Calculated properties

* GaAs (F$\bar{4}$3m), coherent (111) twin boundary, a rotation twin, under 3% tensile strain along the plane's normal, counting the work against that constant stress: r2SCAN meta-GGA normal displacement across the fault (positive for expansion) 0.01 Å, fault-induced potential step ΔV (electron potential energy), crossing towards the cation face -0.002 eV
* H-saturated Ge(100)-2×1 (two H per dimer, one on each Ge), band of the Ge-H stretch of GeH bonded to three Ge (5 modes per cell) at the reacting site before the step Ge-H* + Hf(NEtMe)4 → Ge-Hf(NEtMe)3* + HNEtMe, 1.3 nm² cell: r²SCAN+rVV10 ω$_{harm}$ (intensity-weighted mean) 2059 1/cm, band position with Morse anharmonic correction 1977 1/cm, harmonic vibrational frequency upon H-to-D isotopic substitution 1466 1/cm
* tungstenite (WS$_2$) (P6$_3$/mmc), point defect B$_{\mathrm{i}}$: r²SCAN+rVV10 (remark: this charge state isn't settled) Q$_{Bader}$(B), q = -2 0.20 e
* gaseous Te(OH)⁺, triplet, cation of: hydroxotellurium: ωB97X-D3(BJ) ω_1 (harmonic, 3 modes in ascending order) 735 1/cm, ω_2 (harmonic, 3 modes in ascending order) 854 1/cm, ω_3 (harmonic, 3 modes in ascending order) 3753 1/cm
* Ga-Zn-O in the amorphous phase (Ga:Zn at. ratio 1:2), O atom (bonded to 2 Ga and 1 Zn; 2.88 Å from the defect) at interstitial H (charge -1; as a hydroxyl; nearest metals Zn at 2.4 Å, Ga at 2.5 Å, Zn at 2.5 Å, Zn at 2.5 Å and Ga at 3.0 Å): r2SCAN meta-GGA (remark: not checked against measurements; a learned potential made the glass; metals trap two of the electrons, and in HSE06 such forms are almost never as stable as charge +1; without the cell's charged background, about 0.2 eV higher per unit of positive charge; with the core hole its sign may differ) initial-state O 1s core-level binding energy shift relative to the O average in the defect-free film -0.16 eV, change in the atom's initial-state O 1s binding energy on introducing the defect -0.38 eV
* TiH(CH$_3$)Cl$_2$_ad → Ti(CH$_3$)Cl$_2$_ad + H_ad on Al-terminated γ-TiAl (110): harmonic transition-state theory on RPBE//rev-vdW-DF2 200 °C forward rate constant, log10(k/s⁻¹) 8.6, 300 °C forward rate constant, log10(k/s⁻¹) 9.5, 400 °C forward rate constant, log10(k/s⁻¹) 10.2
* overall ALD reaction RhF$_6$(g) + 3 CH$_3$CH$_2$OH(g) → Rh(s) + 3 CH$_3$CHO(g) + 6 HF(g): ωB97M-V with measured sublimation enthalpies (remark: this method missed its lab check) Δ$_r$H(298 K) -8.27 eV
* the reaction Mo(N(CH3)2)2* + H* → Mo(N(CH3)2)* + HN(CH3)2* on Mo/N-terminated β-Mo2N(001): RPBE//rev-vdW-DF2 (remark: this method puts whole depositions too far uphill) reaction energy with each species adsorbed separately 0.72 eV
* wurtzite GaN with Zn on 16.7% of the cation sites and Ti on 16.7% of the cation sites, (0001) film at 0% biaxial strain, one quasi-random Ga32Zn8Ti8N48 cell: r²SCAN+rVV10 (remark: this method missed its lab check) electronic dielectric constant in the basal plane 6.17, out-of-plane optical dielectric constant (parallel to c) 6.41
* ZrSi$_2$ (Cmcm), point defect Si$_{\mathrm{i}}$, in an open site, not as a dumbbell, lowest such form found: r²SCAN + dilute-defect thermodynamics with r²SCAN vibrations (remark: not checked against measurements) log10 of the equilibrium defect site fraction (per lattice site) at 400 °C, on-stoichiometry -19.9, log10 of the equilibrium defect concentration per lattice site at 400 °C with 0.2 at.% excess Si -17.0, log10 of the equilibrium defect concentration per lattice site at 400 °C with 0.2 at.% excess Zr -25.6
* gas-phase dissociative electron attachment e⁻ + SnCl2(NHMe2) → SnCl(NHMe2) + Cl⁻: B2GP-PLYP-D3(BJ)//ωB97X-D3(BJ) (remark: not checked against measurements) E$_{th}$ (thermochemical, 0 K) 0.64 eV
* amorphous InGaZnO$_4$ generated with a cooling rate of 3 K/ps, O atom (bonded to 1 Ga and 3 Zn; 3.21 Å from the defect) at an O vacancy (charge 0; the missing O was bonded to 1 In, 1 Ga and 2 Zn; nearest metals In at 1.5 Å, Ga at 1.8 Å, Zn at 2.2 Å, Zn at 2.7 Å and Ga at 3.5 Å): r2SCAN meta-GGA (remark: not checked against measurements; a learned potential made the glass; includes a lasting rearrangement of the glass; with the core hole its sign may differ) initial-state O 1s core-level binding energy shift relative to the O average in the defect-free film -0.09 eV, change in the atom's initial-state O 1s binding energy on introducing the defect 0.04 eV
* TiO$_2$:P,N (rutile, 2 P_Ti + 2 N_O in 8 f.u.), lowest arrangement found, stress-free, space group C2, the ideal rutile cell's axes a ≤ b, single domain at 0 K and fixed strain: r²SCAN+rVV10 with PBEsol's Born charges and ε∞ (remark: this method missed its lab check; the rutile cell is partly reconstructed; the cell is polar, so this may be a frozen ferroelectric's response; undoped rutile TiO2 comes out much too soft) smallest principal static dielectric constant ε$_s$,min 16.8, middle eigenvalue of ε$_{static}$ 24.3, largest principal static dielectric constant 51.8
* amorphous SiO$_2$ surface with an OH density of 4.1 nm⁻², reaction O-H* + CoCp2 → O-Co(C5H5)* + CpH (CoCp2 = bis(cyclopentadienyl)cobalt) at a full inhibitor layer of (dimethylamino)trimethylsilane (bound by SiMe3(NMe2) + H* → SiC3H9* + C2H7N; 2.8 per nm²), less one molecule per cell,, 1.45 nm² cell: r²SCAN+rVV10 (remark: one patch of a glass that a learned potential made; the slab has a lower form) length of the reacting H–C bond in the transition-state structure 1.39 Å, length of the reacting Co–O bond in the transition-state structure 1.98 Å, length of the reacting O–H bond in the transition-state structure 1.23 Å, reacting Co-C distance at the transition state, shortest of 5 2.13 Å, longest reacting Co–C distance at the TS (of 5) 3.33 Å
* isolated neutral P–Zr atom pair, lowest electronic state found: scalar-relativistic r²SCAN energy difference ΔE between the second-lowest and lowest electronic configurations found at a separation of 0.2 Å 0.66 eV, energy difference ΔE between the second-lowest and lowest electronic configurations found at a separation of 0.25 Å 0.68 eV, energy difference ΔE between the second-lowest and lowest electronic configurations found at a separation of 0.3 Å 0.69 eV, energy difference ΔE between the second-lowest and lowest electronic configurations found at a separation of 0.35 Å 0.79 eV, energy difference ΔE between the second-lowest and lowest electronic configurations found at a separation of 0.4 Å 0.96 eV, energy difference ΔE between the second-lowest and lowest electronic configurations found at a separation of 0.8 Å 0.23 eV
* Pt in place of one Cu atom in the top plane of the Cu(100) surface: r²SCAN+rVV10 on rescaled rev-vdW-DF2 geometries (remark: the same calculation in rev-vdW-DF2 missed its lab check on pure metals) E$_{sub}$ (Pt replacing Cu, solid Pt and Cu as references) -0.49 eV, energy change on moving the impurity to this site from an equivalent site 5.4 Å below the surface 0.12 eV
* gaseous CHBrI2, name: bromodiiodomethane: ωB97X-D3(BJ) net Hirshfeld charge on the C atom -0.10 e, net Hirshfeld charge on the H atom 0.06 e, net Hirshfeld charge on the Br atom -0.01 e, Hirshfeld partial charge on each iodine atom 0.03 e
* unimolecular decomposition of GeH$_2$(NH$_2$)(g) to GeH(NH$_2$)(g) and H(g): r²SCAN-D4//ωB97X-D3(BJ) (remark: not checked against measurements) energy required to break the bond at T = 0 K 1.83 eV
* aluminum and tantalum co-doped HfO$_2$, monoclinic P21/c polymorph, 12.5% and 12.5% of cation sites respectively, stress-free, one quasi-random Hf24Al4Ta4O64 cell: r²SCAN+rVV10 mean Born charge of aluminum 3.42 e, mean Born charge of hafnium 5.13 e, mean Born charge of tantalum 6.11 e, mean Born charge of oxygen -2.52 e
* uncovered (110) face of tungsten, O atom (bonded to H and C, and to W of the surface) of intact adsorbed EtCOOH, coverage 0.88 per nm²: r²SCAN ΔSCF on r²SCAN+rVV10 geometries (remark: not checked against measurements) core-level O 1s binding-energy shift (relative to O bonded to H and C in gaseous EtCOOH, after adding the adsorbate-free surface's work function) -1.79 eV, initial-state part of the O 1s shift (relative to O bonded to H and C in gaseous EtCOOH, after adding the adsorbate-free surface's work function) 1.49 eV, final-state (screening) part of the O 1s shift (relative to O bonded to H and C in gaseous EtCOOH, after adding the adsorbate-free surface's work function) -3.28 eV
* the gas-phase dissociative electron attachment e⁻ + MnCp(OH) → Mn(OH) + Cp⁻: B2GP-PLYP-D3(BJ)//ωB97X-D3(BJ) (remark: not checked against measurements) E$_{th}$ (thermochemical, 0 K) 1.46 eV
* the aqueous cleavage of the Zn-O bond of Zn(OH)(H2O)2-OZn(OH)(H2O)2 (a cluster model of an oxide of In, Ga, Zn or Sn, such as IGZO or ITO) by acetic acid, 3 further explicit waters, etchant at 1 mol/L, a path on which the metal first binds the new group: r²SCAN-D4/SMD//B3LYP-D4 (remark: this method missed its lab check; includes the metal's uptake of water; the metal may hold too few waters; forms with a further bridge, which can be much lower, were left out) ΔG(separated reactants → reactant complex) at 25 °C -35.5 kJ/mol, ΔG$_{TS1}$ relative to the sum of the isolated reactants (Zn–O bond making, T = 25 °C) -34.3 kJ/mol, Gibbs free energy of the intermediate (bond intact, new non-water ligand on the metal) relative to the separated reactants at 25 °C -49.9 kJ/mol, G$_{rel}$(TS2) at 25 °C (Zn–O bond rupture, isolated reactants = 0) -21.4 kJ/mol, relative free energy of the product complex (PC) at 25 °C, with the sum of the isolated reactants set to zero -40.1 kJ/mol
* amorphous 3:1:1 indium-gallium-zinc oxide, O atom (bonded to 3 In and 1 Ga; 3.78 Å from the defect) at interstitial H (charge +1; as a hydroxyl; nearest metals In at 2.5 Å, Ga at 2.6 Å, In at 2.7 Å, In at 2.7 Å and In at 2.8 Å): r2SCAN meta-GGA (remark: not checked against measurements; a learned potential made the glass; without the cell's charged background, about 0.2 eV higher per unit of positive charge; with the core hole its sign may differ) initial-state O 1s core-level binding energy shift relative to the O average in the defect-free film -0.03 eV, change in the atom's initial-state O 1s binding energy on introducing the defect -0.02 eV
* bare RuAl(110), surface Ru atom (bonded to 6 Al and 4 Ru, and to O of the adsorbate; 0.1 Å above the adsorbate-free surface's top heavy atom) beside intact adsorbed WOCl4, coverage 1.00 per nm²: r²SCAN+rVV10 (remark: at best metastable, as a reacted form is lower) minimum bond distance r$_{min}$(Ru–Al) 2.54 Å, length of the longest ruthenium–aluminum bond 2.64 Å, shortest Ru-Ru bond distance 2.98 Å, maximum Ru–Ru bond length 3.08 Å, length of the Ru-O bond to the adsorbed species 2.28 Å
* an isolated pair of neutral Ne and Mg atoms, lowest electronic state found, relative to the separate atoms: scalar-relativistic CCSD(T) (remark: not checked against measurements) E$_{int}$ at R = 0.1 Å 9082.9 eV, E$_{int}$ at R = 0.125 Å 6379.6 eV, E$_{int}$ at R = 0.15 Å 4720.3 eV, E$_{int}$ at R = 0.2 Å 2853.2 eV, E$_{int}$ at R = 0.25 Å 1842.4 eV, E$_{int}$ at R = 0.3 Å 1227.4 eV
* TiSi2 (Fddd), free-standing 0.64 nm thick (001) film, with a the shortest axis and c the longest, 3 atomic layers, with 5.1 H atoms/nm² adsorbed in an ordered layer on the top face: PBEsol on rescaled r²SCAN geometries (remark: this method missed its lab check on elements' work functions) WF (avg. of top and bottom faces) 4.03 eV
* reaction RhCl(CO)2* + Si* → Rh(CO)2* + SiCl* on Si-terminated MnP-type RhSi(011) (axes b < a < c): RPBE//rev-vdW-DF2 (remark: this method puts whole depositions too far uphill) reaction energy with each species adsorbed separately -0.67 eV
* Y/Nb co-substituted Pca2₁ ZrO$_2$ (Y on 6.25% of cation sites, Nb on 6.25% of cation sites), (001) film at +2% biaxial strain, one quasi-random Zr28Y2Nb2O64 cell, single domain, axis 1 the long one and 3 along the polarization as counted from fluorite: DFT-LDA (remark: not checked against measurements) elastic stiffness coefficient c44 (Voigt notation) 81 GPa, elastic stiffness coefficient c55 (Voigt notation) 76 GPa, elastic stiffness coefficient c66 (Voigt notation) 105 GPa
* the aqueous reaction H2O2 + GeHF(GeH3)2 → H2O + GeHF(GeH3)(OGeH3), undissociated molecules at 1 mol/L in pure water, no explicit solvent: ωB97M-V/C-PCM//B3LYP-D4 (remark: checked against only a few measurements) reaction free energy at 25 °C -362.2 kJ/mol
* Ge dangling bond backed by two Si and one Ge near the interface of SiO$_2$ on relaxed Si$_{0.5}$Ge$_{0.5}$(001), 0.9 Å into the Si0.5Ge0.5 from interface 1, total charge 0, reaction: Ge• + HF → Ge-F + H: HSE06 hybrid DFT (remark: one path at one site in one model; the released atom ends up bonded, not free; the products have a lower arrangement; not checked against measurements) E$_{FS}$ − E(DB⁰) − E(HF, gas) 0.33 eV
* amorphous Ga2O3, O atom (bonded to 3 Ga; 3.53 Å from the defect) at an O vacancy (charge 0; the missing O was bonded to 3 Ga; nearest metals Ga at 1.5 Å, Ga at 1.6 Å, Ga at 2.5 Å, Ga at 3.3 Å and Ga at 3.3 Å): LAK on r²SCAN geometries (remark: such values missed their lab check; a learned potential made the glass) C_Q (e²qQ/h) of ¹⁷O -5.04 MHz
* O loss from TaOI$_2$⁺ to give TaI$_2$⁺ in the gas phase: ωB97M-V//ωB97X-D3(BJ) (remark: not checked against measurements) ΔE of dissociation at 0 K 7.17 eV